Computed values

Compound & Method & Remark & Diffusion activation energy along [1-10], including any defect formation [eV] & Diffusion activation energy along [11-4], including any defect formation [eV] \\
\hline
Ru diffusion in the Σ9 symmetric tilt grain boundary of fcc Ir with (221) boundary plane and [1-10] tilt axis & DFT (r2SCAN) & this method missed its lab check & 2.99 & 3.14 \\